rhombohedral Ca3Al2Te6 [R3, #146], -2% (0001) biaxial strain | PET-OMAD-S (machine-learned potential) | strain-induced change in total energy: 3.581 meV/atom | average of the two in-plane principal stresses (tension taken as positive): -0.911 GPa
rhombohedral chromium silicon tritelluride (CrSiTe3) [R-3, #148], uniaxial [1-100] strain of +2.4% | r2SCAN+D3(BJ) | volume per atom: 28 Å³ per atom
hexagonal TaRh2 [P63/mmc, #194] | r2SCAN+SOC | N(E) within ~0.2 eV of E_F: 0.818 states/eV per atom
monoclinic LiAuP2 [C2/m, #12] | DFT-PBEsol | lowest optical phonon frequency at Γ (imaginary shown as negative): 95.96 cm⁻¹